Simulation summary

crystal; system; theory; remark; result
CH3CO_ads → CH3C_ads + O_ads step on the Ru/Si-terminated surface of CsCl-type RuSi(110); -; r²SCAN+rVV10//rev-vdW-DF2; the same calculation in rev-vdW-DF2 missed its lab check; activation barrier from the adsorbed reactant 1.10 eV
Ti(C6H6)(NH3)* fragmentation step giving Ti(C6H6)* + NH3* on a TiN(100) slab with an N/Ti mixed termination; -; RPBE//rev-vdW-DF2; the saddle has no imaginary mode on a rigid slab; activation barrier from the adsorbed reactant 0.13 eV
reaction Ru(cymene)(chd)* → Ru(cyclo[CH2CHCHCHCHCH])(cymene)* + H* on Ru(10-15); chd: 1,3-cyclohexadiene, cymene: p-cymene; optB88-vdW//rev-vdW-DF2; the same calculation in rev-vdW-DF2 missed its lab check; "activation barrier from the adsorbed reactant 0.15 eV; energy of the transition state relative to the gas-phase reactant -5.35 eV"
Al(CH3)Cl* fragmentation step giving AlCl* + CH3* on an Mo(321) slab; -; optB88-vdW//rev-vdW-DF2; the same calculation in rev-vdW-DF2 missed its lab check; activation barrier from the adsorbed reactant 0.22 eV
dissociation of adsorbed CHCHCHCC into adsorbed CHCHCH and C2 on the Al-terminated RuAl(100) surface; -; r²SCAN+rVV10//rev-vdW-DF2; "the same calculation in rev-vdW-DF2 missed its lab check; the barrier may be too low, as DFT didn't follow the whole path"; activation barrier from the adsorbed reactant 1.10 eV
dissociation of adsorbed CHCHCCHO into adsorbed CHCHCCO and H on Ir(111); -; rev-vdW-DF2; this method missed its lab check; activation barrier from the adsorbed reactant 0.69 eV
the reaction Ti(CH3)2* → Ti(CH2)(CH3)* + H* on Si-terminated TiSi(210) (axes b < c < a); -; r²SCAN+rVV10//rev-vdW-DF2; the same calculation in rev-vdW-DF2 missed its lab check; activation barrier from the adsorbed reactant 1.09 eV
splitting of CHCHCHCCH* into CHCHCHC* and CH* on the (010) face of NiSi terminated by nickel and silicon (b the shortest axis, c the longest); -; r²SCAN+rVV10//rev-vdW-DF2; "the same calculation in rev-vdW-DF2 missed its lab check; the surface itself rearranges"; activation barrier from the adsorbed reactant 1.47 eV
elementary step *Al(CH3CH(CH2)CH3)2 → *Al(CH3CH(CH2)CH3) + *CH3CH(CH2)CH3 over the Al–Ni-terminated NiAl (110) facet; -; r²SCAN+rVV10//rev-vdW-DF2; "the same calculation in rev-vdW-DF2 missed its lab check; the saddle has no imaginary mode on a rigid slab"; activation barrier from the adsorbed reactant 0.39 eV
H transfer from adsorbed cyclo[CH(CH3)CH2CH2CH2CH2] to the Si-terminated PtSi(011) surface (indexed with b < a < c) to form adsorbed cyclo[C(CH3)CH2CH2CH2CH2]; -; optB88-vdW//rev-vdW-DF2; "the same calculation in rev-vdW-DF2 missed its lab check; further bonds break past the saddle"; "activation barrier from the adsorbed reactant 1.07 eV; energy of the transition state relative to the gas-phase reactant 0.43 eV"
B–O bond cleavage in adsorbed BO, leaving B* and O*, on NiSi2(111) with Si termination; -; RPBE//rev-vdW-DF2; -; activation barrier from the adsorbed reactant 2.18 eV
surface step cyclo[CH(SiI2)CHCHCHCH]* → (Cp)* + SiI2* on the Si-terminated C54-TiSi2(111) surface; -; r²SCAN+rVV10//rev-vdW-DF2; the same calculation in rev-vdW-DF2 missed its lab check; activation barrier from the adsorbed reactant 0.42 eV
cleavage of hydrogen from surface-bound CH3OH, with CH3O and H both staying adsorbed, on NbSi2(10-12) terminated by silicon; -; r²SCAN+rVV10//rev-vdW-DF2; the same calculation in rev-vdW-DF2 missed its lab check; "activation barrier from the adsorbed reactant 0.41 eV; energy of the transition state relative to the gas-phase reactant -0.28 eV"
formation of cyclo[CCHCHCHCH]* and H* from a chemisorbed Cp ligand on Co(0001); -; rev-vdW-DF2; this method missed its lab check; activation barrier from the adsorbed reactant 1.12 eV
splitting of surface-bound MoO2Cl2 into adsorbed MoO2Cl and one chlorine adatom on the silicon-terminated (112) face of tetragonal MoSi2 precovered with 7.3 oxygen atoms per square nanometer; in-plane cell area 1.24 nm²; rev-vdW-DF2; "this method missed its lab check on clean surfaces' barriers; the surface itself rearranges; an adsorbed state may be short-lived; it may split as it lands; the layer has a lower arrangement that the search missed; may include a further rebuilding of the surface"; activation barrier from the adsorbed reactant 0.15 eV
reaction RhCl3* → RhCl2* + Cl* on Si-terminated MnP-type RhSi(011) (axes b < a < c) precovered with 3.8 N(CH3)2 per nm²; in-plane cell area 1.58 nm²; optB88-vdW//rev-vdW-DF2; "the same calculation in rev-vdW-DF2 missed its lab check on clean surfaces' barriers; the layer rearranges into a higher form than its reference, and a lower one may exist; an adsorbed state may be short-lived; it may split as it lands"; activation barrier from the adsorbed reactant 0.20 eV
NH* → H* + N* on Ni-terminated δ-Ni2Si(100) (b < a < c setting); -; rev-vdW-DF2; this method missed its lab check; activation barrier from the adsorbed reactant 1.45 eV
the reaction Al(CH3CH(CH2)CH3)Cl* → Al(CH3CH(CH2)CH3)* + Cl* on Al-terminated Al3Ti(110); -; rev-vdW-DF2; "this method missed its lab check; the top lies below the separated reactants or products"; activation barrier from the adsorbed reactant 0.22 eV
dissociation of adsorbed CpH into adsorbed Cp and H on the Si-terminated Mo3Si(110) surface; -; r²SCAN+rVV10//rev-vdW-DF2; the same calculation in rev-vdW-DF2 missed its lab check; "activation barrier from the adsorbed reactant 0.89 eV; energy of the transition state relative to the gas-phase reactant -0.52 eV"
CH3C(O)CHC(CH2)O* dissociation to CH3CCHC(CH2)O* + O* on the CoSi(100) surface exposing both Co and Si; -; r²SCAN+rVV10//rev-vdW-DF2; "the same calculation in rev-vdW-DF2 missed its lab check; the slab's lower magnetic state isn't used"; activation barrier from the adsorbed reactant 1.43 eV
the reaction Al(CH3)(Cp)* → Al(Cp)* + CH3* on Al-terminated θ-CuAl2(001); -; optB88-vdW//rev-vdW-DF2; "the same calculation in rev-vdW-DF2 missed its lab check; a bond is so stretched that an adsorbate may be little more than its pieces; the barrier may be far too high, as the path may not begin at the reactant's lowest pose; the path may not begin at the reactant's pose"; activation barrier from the adsorbed reactant 0.56 eV
cleavage of chlorine from surface-bound Ta(CH3)3Cl, with Ta(CH3)3 and Cl both staying adsorbed, on TaSi2(10-12) terminated by silicon; -; r²SCAN+rVV10//rev-vdW-DF2; the same calculation in rev-vdW-DF2 missed its lab check; activation barrier from the adsorbed reactant 0.35 eV
reaction Co(EtCp)2* → Co(cyclo[C(CHCH3)CHCHCHCH])(EtCp)* + H* on Si-terminated CoSi2(111); -; RPBE//rev-vdW-DF2; the barrier may be too low, as DFT didn't follow the whole path; "activation barrier from the adsorbed reactant 1.59 eV; energy of the transition state relative to the gas-phase reactant 1.03 eV"
dissociation of adsorbed Al(CH3)I2 into adsorbed Al(CH3)I and I on Cu(111); -; r²SCAN+rVV10//rev-vdW-DF2; the same calculation in rev-vdW-DF2 missed its lab check; "activation barrier from the adsorbed reactant 0.02 eV; energy of the transition state relative to the gas-phase reactant -2.73 eV"